Simulation summary

[DFT-HSE06] Fe2Pt3Al in Cmmm, (010) surface, 17.5 Å film (remark: doubtful: it includes the strain energy of another functional's geometry): specific surface energy = 1.91 J m-2
[r2SCAN-L] monoclinic Cd4Mg2S4SeTe in #8: formation energy from the elements = -0.95 eV/atom
[DFT-HSE06] Cu2ZnGeTe4 in I-42m, Mn substituting for Ge, 1 in 4: substitution energy E_sub = -0.01 eV
[DFT-r2SCAN] monoclinic Al5Ga4InP4Sb6 in #8: computed VBM–CBM gap = 0.44 eV
[DFT-HSE06] AlPt2Ti, film with its surfaces parallel to the (110) planes, about 8 Å thick, with gallium in place of the outermost aluminum: density of states within about 0.2 eV of the Fermi energy = 0.428 states/eV per atom, spin polarization near E_F = 1.47 %, largest single-site spin moment (m_max) = 1.111 Bohr magnetons
[PBEsol+D3(BJ)] SrBiO2Br in P21/m, (010) surface, 8.5 Å film: computed VBM–CBM gap = 3.18 eV
[DFT-r2SCAN] orthorhombic lithium ozonide in #44, (100) slab, 6.8 Å slab: computed VBM–CBM gap = 0.00 eV
[TASK] monoclinic HfSe4Te in #12, 2D sheet, 1-layer (remark: doubtful): average electron effective mass = 0.20 mₑ
[r2SCAN+D3(BJ)] orthorhombic ReSe8W3 in #25, Mo_W defect (site 3 of 3), 1 out of 6: lattice constant a = 3.286 Å, b lattice parameter = 13.06 Å, unit cell dimension c = 5.725 Å, avg. dopant–NN distance (6 neighbors) = 2.530 Å, relative change in volume per atom = -0.034 %
[PBEsol+U] rock-salt magnesium selenide, Ni_Mg defect, 1 out of 27: net spin magnetic moment per cell = 1.998 Bohr magnetons, largest single-site spin moment (m_max) = 1.531 Bohr magnetons
[MS-PBEl] trigonal Al3Cu2PtZr3 in #157, neutral Pt_Al defect, cell size N_atoms = 27: density of states within about 0.4 eV of the Fermi energy = 0.642 states/eV per atom
[DFT-HSE06] rhombohedral OSiY in #166: computed largest E_g near the Fermi energy = 1.161 eV, computed energy gap between occupied and unoccupied states = 1.161 eV
[DFT-HSE06] Os3As2 in P-3m1: computed VBM–CBM gap = 0.00 eV
[r2SCAN+rVV10] cubic Cs2F6FeRb in #225: computed largest E_g near the Fermi energy = 2.797 eV, computed energy gap between occupied and unoccupied states = 2.797 eV
[DFT-PBEsol] Cu4NiSi2S7 in P1, Ga substituting for Si, 1 in 4: lattice constant a = 5.201 Å, b lattice parameter = 6.288 Å, unit cell dimension c = 8.073 Å, avg. dopant–NN distance (4 neighbors) = 2.287 Å, relative change in volume per atom = 0.900 %
[BLYP] Mg4La2IrCu in Amm2, neutral Mg vacancy (next to 1 Cu, 2 Ir, 5 La and 4 Mg), 24-atom cell, from the pure elements (remark: doubtful: it includes the strain energy of another functional's geometry): E_f = 1.47 eV
[DFT-HSE06] monoclinic Cu2GeHgS3Se in #8, (010) slab, 7.8 Å slab: average nearest-neighbour interatomic distance = 2.265 Å, z_max − z_min of the slab's atomic positions = 7.944 Å, min. internuclear distance = 2.148 Å
[PBEsol+DMFT] epsilon-titanium monoxide: maximum long-time d-shell magnetic moment in the paramagnetic phase = 0.061 Bohr magnetons, largest instantaneous d-shell magnetic moment = 1.476 Bohr magnetons
[MACE-MPA-0 (machine-learned potential)] rhombohedral AuBa2IO2 in #166, (11-20) slab, 8.7 Å slab: specific surface energy = 0.43 J m-2
[DFT-r2SCAN] orthorhombic tin monoxide in #19: computed direct band gap = 0.962 eV; vs expt.: SnO (P4/nmm): smallest direct gap 2.5 eV
[DFT-HSE06] monoclinic Mg2S4SeZn3 in #8: computed VBM–CBM gap = 3.21 eV
[DFT (LDA)] monoclinic AlAu3In in #11, (010) slab, 6.4 Å slab (remark: doubtful: it includes the strain energy of another functional's geometry): specific surface energy = 1.23 J m-2
[SevenNet-0 (machine-learned potential)] monoclinic FeNiPt in #5: bulk modulus B_0 = 163 GPa
[r2SCAN+rVV10] tetragonal NiRu4V3 in #139, (100) slab, 8.4 Å slab: WF = 4.93 eV